DFT-LDA run on ZrHf2CN2 (C2/m), C2/m-ordered (remark: doubtful: it includes the strain energy of another functional's geometry) finished: ΔE vs. Imm2 order = 0.500 meV per atom
r2SCAN0 run on GeSc2Se2Te2 (P1) (remark: doubtful: it includes the strain energy of another functional's geometry) finished: ΔE vs. Imm2 order = 27.88 meV per atom